Simulation summary

Calculations on TiSiO4 (P6_3mc) with SevenNet-l3i5 (machine-learned potential) yield a GH of 24.25 GPa, a polycrystalline Young's modulus (Hill) of 67.56 GPa, a C11 of 140.5 GPa, a C12 of 92.49 GPa, a C13 of 83.46 GPa and a C33 of 147.4 GPa.
Calculations on L10 FeNi (P4/mmm) (+1% biaxial strain in the (001) plane) with EAM (force field) yield a strain-induced change in total energy of 0.982 meV/atom and a half-trace of the in-plane stress tensor (compression negative) of 1.452 GPa.
Calculations on KBiSn2O6 (C2/m) with MACE-MPA-0 (machine-learned potential) yield a mean atomic volume of 18.6 A^3/atom.
With DFT (PBEsol), we obtain for SiGe (Cm) (-1.2% strain applied along the [010] axis) (remark: doubtful: the gap is so narrow that the bands may be inverted) an electron effective mass of 0.25 m₀.
With DFT (r2SCAN), we obtain for Zr5HfN6 (Cm) a density of electronic states g(E) within roughly 0.4 eV on either side of the Fermi level of 0.243 states/eV per atom.
Calculations on GaIn3Se2S2 (P3m1) ((0001)-plane biaxial strain: -1.5%) with PBE+D3(BJ) yield a lattice parameter a of 3.816 Å, a c-axis length of 16.44 Å, a density ρ of 5.096 g cm⁻³, an average nearest-neighbor distance of 2.540 Å, a shortest Ga nearest-neighbour distance of 2.422 Å and a maximum distance from Ga to its first-shell neighbors of 2.615 Å.
With MACE-MPA-0+D3(BJ) (machine-learned potential), we obtain for InScY2N4 (P2/m) ((010)-plane biaxial strain: -1%) a mean atomic volume of 12.9 A^3/atom.
With PBE+D3(BJ), we obtain for Ga2PSb (P-4m2) (+3% biaxial strain in the (001) plane) a lowest zone-center optical phonon frequency (negative if imaginary) of 68.88 cm-1.